Ba2Se3 (P-1, no. 2) by PET-OMAD-S (machine-learned potential) => energy of formation -1.60 eV per atom
Hf3Ti3CoSb2 (P-62m) by SG4 => volume 18.5 Å³ per atom
InGaTe2 (I4/mcm, no. 140) by r2SCAN (remark: doubtful: so small a gap may close between the k-points) => calculated band gap 0.06 eV
TiPdNiAl (P-6m2, no. 187) by PET-OMat-S (machine-learned potential) => volume 14.7 Å³ per atom